Simulation summary

| compound | symmetry | method | calculated VBM–CBM gap [eV] | experimental value |
|---|---|---|---|---|
| Ta2B | P-3m1 | PBEsol | 0.00 | Ta2B (C16 (Al2Cu type), I4/mcm): band gap 0 eV (a metal, no gap) |